Formula  Case  Theory  Remark  ⁷¹Ga NMR quadrupolar coupling parameter C_Q [MHz]  η_Q
amorphous InGaZnO4 of low density (4.75 g/cm³)  Ga atom (with a share of the trapped electrons; neighbours O at 1.94, 1.97 and 1.98 Å; nearest metal Zn at 2.55 Å; 1.5 Å from the defect) at an O vacancy (charge 0; the missing O was bonded to 1 Ga and 2 Zn; nearest metals Ga at 1.5 Å, Zn at 1.7 Å, Zn at 2.8 Å, In at 3.1 Å and Ga at 3.6 Å)  HSE06 on r²SCAN geometries  such values missed their lab check; a learned potential made the glass  -26.8  0.58